When the reaction PH3(g) → PH2* + H* (dissociative adsorption) at two bonded surface atoms (bare Ge and bare Ge) on hydrogen-passivated silicon (110) surface outside the reaction site (lateral cell area of 1.25 nm²) is calculated with transition-state theory on HSE06-D3(BJ)//r²SCAN+rVV10 with a ωB97M-V cluster correction (remark: r2SCAN+rVV10 missed its lab check on barriers), the log10 of the rate of crossing the barrier in s⁻¹ (from the gas at 1 Torr, per free site, 400 °C) is 0.4, the log10 of the rate of crossing the barrier in s⁻¹ (from the gas at 1 Torr, per free site, 600 °C) is 0.9, the log10 of the rate of crossing the barrier in s⁻¹ (from the gas at 1 Torr, per free site, 800 °C) is 1.2, the log10 of the rate of crossing the barrier in s⁻¹ (from the gas at 1 Torr, per free site, 1000 °C) is 1.4, the log10 of the rate constant of crossing the barrier in s⁻¹ (from the adsorbed state, 400 °C) is 4.7 and the log10 of the rate constant of crossing the barrier in s⁻¹ (from the adsorbed state, 600 °C) is 6.4.
When the etch step Cl2(g) → Cl (on a further Si) + Cl (on a further Si), with the surface's Si-Si parted (the first reaction of Cl2 near the C-Si back bond of (*Si)2CCl2; once the site has reacted with 1 Cl2; C in place of the reacting Si atom) on Si(100)-2×1 with the dangling bond of every dimer atom saturated by one Cl (1.18 nm² slab model) is calculated with transition-state theory on RPBE//r²SCAN+rVV10 (remark: r2SCAN+rVV10 missed its lab check on barriers; another bond may react more easily; includes the strain of a crowded layer), the log10 of the rate of crossing the barrier in s⁻¹ (from the gas at 1 Torr, per free site, 25 °C) is -20.4, the log10 of the rate of crossing the barrier in s⁻¹ (from the gas at 1 Torr, per free site, 250 °C) is -10.7 and the log10 of the rate of crossing the barrier in s⁻¹ (from the gas at 1 Torr, per free site, 600 °C) is -5.4.
When the etch step (*O)SiF3 + HF(g) → *OH + SiF4(g) (HF breaking the last Si-O back bond; once the site has reacted with 1 HF) on α-quartz SiO2(0001) with 9.7 geminal silanols per nm² (1.44 nm² cell) is calculated with transition-state theory on HSE06-D3(BJ)//r²SCAN+rVV10 (remark: r2SCAN+rVV10 missed its lab check on barriers; a higher saddle may lie on the way), the log10 of the rate of crossing the barrier in s⁻¹ (from the gas at 1 Torr, per free site, 25 °C) is -15.8, the log10 of the rate of crossing the barrier in s⁻¹ (from the gas at 1 Torr, per free site, 250 °C) is -8.4, the log10 of the rate of crossing the barrier in s⁻¹ (from the gas at 1 Torr, per free site, 600 °C) is -4.4, the log10 of the rate constant of crossing the barrier in s⁻¹ (from the adsorbed state, 25 °C) is -13.0, the log10 of the rate constant of crossing the barrier in s⁻¹ (from the adsorbed state, 250 °C) is -2.4 and the log10 of the rate constant of crossing the barrier in s⁻¹ (from the adsorbed state, 600 °C) is 3.2.
We ran transition-state theory on HSE06-D3(BJ)//r²SCAN+rVV10 on the reaction N-SiH(NMe2)2* + H → N-SiH(NMe2)(NMeCH2)* + H2 (hydrogen abstraction by a radical; following N-H* + SiH(NMe2)3 → N-SiH(NMe2)2* + HNMe2; the grafted Si is bonded to one NH of the surface) on β-Si3N4(0001) with 6.0 NH2 and 6.0 NH per nm² (1.50 nm² cell) (remark: not checked against measurements) and found that its log10 of the rate of crossing the barrier in s⁻¹ (from the gas at 1 Torr, per free site, 100 °C) is 5.4, its log10 of the rate of crossing the barrier in s⁻¹ (from the gas at 1 Torr, per free site, 200 °C) is 5.4, its log10 of the rate of crossing the barrier in s⁻¹ (from the gas at 1 Torr, per free site, 300 °C) is 5.4 and its log10 of the rate of crossing the barrier in s⁻¹ (from the gas at 1 Torr, per free site, 400 °C) is 5.4.
When the reaction H(g) + F* → HF(g) (abstraction by a radical) at a surface Si atom on 4H-SiC (0001) surface with the remaining sites H-covered (H on an adjacent Si, 0.98 nm² surface cell) is calculated with transition-state theory on HSE06-D3(BJ)//r²SCAN+rVV10 (remark: r2SCAN+rVV10 missed its lab check on barriers), the log10 of the rate of crossing the barrier in s⁻¹ (from the gas at 1 Torr, per free site, 1100 °C) is 0.4, the log10 of the rate of crossing the barrier in s⁻¹ (from the gas at 1 Torr, per free site, 1350 °C) is 1.2 and the log10 of the rate of crossing the barrier in s⁻¹ (from the gas at 1 Torr, per free site, 1600 °C) is 1.9.
When the ligand transfer O* + SF4 → O-SF3* + F*, which hands F to a top Mo atom (originally bonded to 6 O) on clean (010)-oriented α-MoO3 slab (A = 1.29 nm² per surface cell) is calculated with transition-state theory on RPBE//r²SCAN+rVV10 (remark: not checked against measurements; a lower path may exist; the slab may be too thin), the log10 of the rate of crossing the barrier in s⁻¹ (from the gas at 1 Torr, per free site, 150 °C) is -16.5, the log10 of the rate of crossing the barrier in s⁻¹ (from the gas at 1 Torr, per free site, 250 °C) is -13.3 and the log10 of the rate of crossing the barrier in s⁻¹ (from the gas at 1 Torr, per free site, 350 °C) is -11.0.
When the reaction O-H* + WF6 → O-WF5* + HF (first ligand exchange) on Ge(100)-(2×1), with one OH and one H on each dimer, and every OH on the same side of the row (1.28 nm² cell) is calculated with transition-state theory on HSE06-D3(BJ)//r²SCAN+rVV10 with a ωB97M-V cluster correction (remark: r2SCAN+rVV10 missed its lab check on barriers), the log10 of the rate of crossing the barrier in s⁻¹ (from the gas at 1 Torr, per free site, 100 °C) is 1.1, the log10 of the rate of crossing the barrier in s⁻¹ (from the gas at 1 Torr, per free site, 200 °C) is 1.0, the log10 of the rate of crossing the barrier in s⁻¹ (from the gas at 1 Torr, per free site, 300 °C) is 1.0, the log10 of the rate of crossing the barrier in s⁻¹ (from the gas at 1 Torr, per free site, 400 °C) is 0.9, the log10 of the rate constant of crossing the barrier in s⁻¹ (from the adsorbed state, 100 °C) is 2.2 and the log10 of the rate constant of crossing the barrier in s⁻¹ (from the adsorbed state, 200 °C) is 4.6.